Simulation summary

Q: What does r2SCAN+U+rVV10 give for indium trifluoride in R-3c, no. 167?
A: The net spin moment is 0.00 μ_B/atom.

In the lab, Fe2O3 (maghemite (γ)) shows a saturation moment per atom of 0.472 μB (0 K).
Q: What does DFT-PBE give for diiron trioxide in C2/c, no. 15?
A: The net spin moment is 0.00 μ_B/atom.

Task: estimate the r2SCAN+rVV10 result for KH3PO4F in P63, no. 173.
Answer: net spin moment 0.00 μ_B/atom

Task: estimate the DFT-r2SCAN result for LuB2C4 in Pmma, no. 51.
Answer: net spin moment 0.00 μ_B/atom

Task: estimate the DFT-r2SCAN result for Mn2TiWO6 in R3, no. 146.
Answer: net spin moment 0.80 μ_B/atom

Q: What does DFT-r2SCAN give for KCoH8 in I-4m2, no. 119?
A: The net spin moment is 0.00 μ_B/atom.

Q: What does DFT-r2SCAN give for OsSi2P4 in Cmc21, no. 36?
A: The net spin moment is 0.00 μ_B/atom.

Q: What does DFT-r2SCAN give for Cs2GeIF5 in P-6, no. 174?
A: The net spin moment is 0.00 μ_B/atom.

Task: estimate the r2SCAN+rVV10 result for ReH3CO3 in Pmn21, no. 31.
Answer: net spin moment 0.00 μ_B/atom

Q: What does DFT-r2SCAN give for Mn2SnSb in Pmmn, no. 59?
A: The net spin moment is 1.73 μ_B/atom.

Task: estimate the DFT-r2SCAN result for Rb2Pb(CO3)2 in R-3m.
Answer: net spin moment 0.00 μ_B/atom

Q: What does DFT-PBE give for chromous sulfide in Pbcm, no. 57?
A: The net spin moment is 0.00 μ_B/atom.

Q: What does r2SCAN+rVV10 give for GdNiGa4 in Cmcm, no. 63?
A: The net spin moment is 0.00 μ_B/atom.

Task: estimate the DFT-r2SCAN result for NaCrN2 in R-3m.
Answer: net spin moment 0.25 μ_B/atom

Q: What does DFT-r2SCAN give for BaCoRuH6 in Cc, no. 9?
A: The net spin moment is 0.00 μ_B/atom.

Task: estimate the DFT-r2SCAN result for LiBeRuO4 in Pnma.
Answer: net spin moment 0.00 μ_B/atom

Task: estimate the r2SCAN+rVV10 result for Cs6PtSeI2 in P4/nmm, no. 129.
Answer: net spin moment 0.00 μ_B/atom

Task: estimate the DFT-r2SCAN result for LiNiGaF6 in P42nm, no. 102 (remark: the magnetic order is undecided).
Answer: net spin moment 0.22 μ_B/atom

Q: What does DFT-PBE give for BaI8 in C2/m, no. 12?
A: The net spin moment is 0.00 μ_B/atom.

Q: What does DFT-r2SCAN give for Re3Tc in P63/mmc?
A: The net spin moment is 0.00 μ_B/atom.

Q: What does r2SCAN+U give for CsBa2Cr2F11 in I4/mmm, no. 139?
A: The net spin moment is 0.00 μ_B/atom.

Q: What does vdW-DF3-opt2 give for moschelite (dimercury diiodide)?
A: The net spin moment is 0.00 μ_B/atom.

Q: What does DFT-r2SCAN give for BaMgMn4As4 in I4mm, no. 107?
A: The net spin moment is 0.00 μ_B/atom.

Task: estimate the r2SCAN+U result for NaBiMn2O6 in R3, no. 146.
Answer: net spin moment 0.60 μ_B/atom